Calculated properties

Pb6Se5 (11-2) surface (C2/m)
functional: r2SCAN+rVV10
γ_surf: 0.4 J m-2

Sr3Sb2Te2S4 (R-3m)
functional: r2SCAN+rVV10
average volume per atom: 29 Å³/atom

Bi3Te2S2 (C2/m)
functional: G₀W₀@r2SCAN
G0W0 electron lifetime at 2 eV: 5.1 fs
mean free path for inelastic scattering of 2 eV electrons at the G0W0 level: 2.0 nm
mean free path for inelastic scattering of 5 eV electrons at the G0W0 level: 1.56 nm
τ_h at 2 eV (G₀W₀): 15.7 fs
hole IMFP at 2 eV (G0W0): 4.3 nm

Ba4TiO6 (R-3c)
functional: Boltzmann equation in r2SCAN
coherence fraction κ_C/(κ_P + κ_C) at 300 K from r2SCAN BTE calculations: 20.59 %
ratio of κ_L in the most conductive direction to that in the least conductive at 300 K (Boltzmann transport, r²SCAN): 1.24
minimum over directions of the r2SCAN lattice thermal conductivity (LTC) at 300 K: 1.93 W/m·K
mean relative phonon linewidth at 300 K (BTE, r2SCAN): 5.40 %
lattice thermal conductivity (κ_xx + κ_yy + κ_zz)/3 at 300 K (r2SCAN, BTE): 2.08 W/m·K